Calculated properties

trigonal YSc4AlN6 (yttrium scandium aluminum nitride) in P3m1 by HSE → calculated lowest direct bandgap 2.202 eV, Hill shear modulus 147.9 GPa, Hill Young's modulus E_H 360.4 GPa, C11 418.7 GPa, C12 123.8 GPa, C13 92.51 GPa
trigonal Na2SrSe2 (sodium strontium selenide) in P-3m1 by HSE → calculated lowest direct bandgap 3.324 eV, hole effective mass (harmonic mean over directions) 0.704 m0
ZrSn2S4Se2 in Cm, +2.4% uniaxial strain along [010], other dimensions held by rev-vdW-DF2 → calculated lowest direct bandgap 0.485 eV
BaScO6I in P312, on the lattice of BaGdO6I by HSE → calculated lowest direct bandgap 3.651 eV